Calculated properties

Calculations on Be2Zn3S4Se in I-4m2, #119 (+1.2% [100]/[001] shear strain) with GW (G0W0@r²SCAN) yield a calculated Eg (direct) of 4.248 eV.

With DFT (LDA), we obtain for Mo3TeS2Se3 in Cm a formation energy of -0.74 eV atom⁻¹.

With r²SCAN-L, we obtain for Ti2CrN in R-3m, #166 (remark: doubtful: it includes the strain energy of another functional's geometry) a formation energy of -0.84 eV atom⁻¹.

With DFT (r2SCAN), we obtain for K2HfTeO6 in Fm-3m, #225 (-1.2% [001] uniaxial strain) a mass per unit volume of 6.265 g cm⁻³, a mean nearest-neighbor separation of 2.112 angstrom, a shortest O–neighbor distance in the first coordination shell of 1.908 angstrom, a maximum first-shell O–neighbour separation r_max of 2.083 angstrom and a mean transverse normal strain of 0.185 %.

Calculations on Cs2OsO2F4 in C2/m with DFT (r2SCAN) yield a mean atomic volume of 18.8 Å³/atom.

Calculations on PbSi3CGe3 in R3m, #160 with PET-OMat-S (machine-learned potential) (remark: without LO-TO splitting) yield a maximum zone-center phonon frequency (no LO-TO splitting) of 707 cm⁻¹.

With hybrid DFT (HSE06), we obtain for RbLiO in P4/nmm, #129 (cell parameters taken from KLiO) a calculated energy gap of 4.71 eV.

Calculations on ordered CdSn0.5Si0.5Bi2 in I-4, #82 with MACE-MPA-0 (machine-learned potential) yield a formation energy of 0.16 eV atom⁻¹.

Calculations on Ca3Au2 in P-3m1, #164 with DFT-PBEsol yield an in-plane ρ0 × λ (⊥ c) of 19.78 10⁻¹⁶ Ω m², a ρλ along the c-axis of 14.65 10⁻¹⁶ Ω m², a ν_VRH of 0.333, a vL (polycrystal) of 3.151 km s⁻¹, a polycrystalline transverse sound velocity of 1.577 km s⁻¹ and a Debye temperature (elastic) of 175.4 K.

With WC, we obtain for ScSbSe in I4/mmm a density of states within about 0.2 eV of the Fermi energy of 0.085 states/eV per atom.

Calculations on HfSnPt2Se8 in P2/m, #10 (-1.2% [100] uniaxial strain) with HSE06+D3(BJ) yield a mean atomic volume of 22.0 Å³/atom.

With DFT-PBEsol, we obtain for half-Heusler MgPtSb in F-43m (-1% biaxial strain in the (110) plane) a lowest ω_opt(Γ) (< 0 if imaginary) of 136.9 cm⁻¹.